In₂O₇Ru₂ (space group #227) by r2SCAN+rVV10 (remark: the magnetic order is undecided) → total magnetic moment per atom 0.0 μB per atom
Cu₄InRh₄Sn₇Zr₈ (space group #3) by r2SCAN → total magnetic moment per atom 0.0 μB per atom
Dy₂O₃ (space group #137) by r2SCAN (remark: 4f moments left out) → total magnetic moment per atom 0.0 μB per atom
F₆Na₃Sc (space group #148) by r2SCAN+rVV10 → total magnetic moment per atom 0.0 μB per atom
AlScSm (space group #139) by r2SCAN (remark: 4f moments left out; the magnetic order is undecided) → total magnetic moment per atom 0.1 μB per atom
MgS₂Sr (space group #166) by r2SCAN+rVV10 → total magnetic moment per atom 0.0 μB per atom
Ga₂Mg₃NaPt₂ (space group #156) by PBEsol → total magnetic moment per atom 0.0 μB per atom
1T-CS₂Ta₂ by r2SCAN → total magnetic moment per atom 0.0 μB per atom
Pb₂Pd₃S₂ (space group #166) by r2SCAN → total magnetic moment per atom 0.0 μB per atom
Al₆S₁₃SiTl₄ (space group #120) by r2SCAN → total magnetic moment per atom 0.0 μB per atom
Al₃₆Au₁₇Pd (space group #123) by r2SCAN → total magnetic moment per atom 0.0 μB per atom
Cl₁₀PtSc₆ (space group #2) by HSEsol → total magnetic moment per atom 0.0 μB per atom
ferroelectric LiO₃Ta (space group #161) by r2SCAN+rVV10 → total magnetic moment per atom 0.0 μB per atom
YAcS3 (space group Pnma) by r2SCAN+rVV10 → total magnetic moment per atom 0.0 μB per atom
O₄₂Rb₉Rh₈ScSn₁₂ (space group #2) by r2SCAN → total magnetic moment per atom 0.0 μB per atom
Ga3Se4 (space group P-43m) by r2SCAN+rVV10 → total magnetic moment per atom 0.0 μB per atom
KSiTe₂ (space group #86) by r2SCAN+rVV10 → total magnetic moment per atom 0.0 μB per atom
B₄Li (space group #121) by r2SCAN → total magnetic moment per atom 0.0 μB per atom
Ba16HfOsW6O40 (space group P1) by r2SCAN → total magnetic moment per atom 0.0 μB per atom
S₈V₅ (space group #12) by r2SCAN → total magnetic moment per atom 0.0 μB per atom
Li₃₁ZnO(CN₂)₁₅(OH) (space group #8) by r2SCAN+rVV10 → total magnetic moment per atom 0.0 μB per atom
Hf2NiPt5 (space group Amm2) by r2SCAN → total magnetic moment per atom 0.0 μB per atom
AlAsGe₂O₈ (space group #15) by r2SCAN+rVV10 → total magnetic moment per atom 0.0 μB per atom
Ce₂Lu₂O₇ (space group #227) by r2SCAN → total magnetic moment per atom 0.0 μB per atom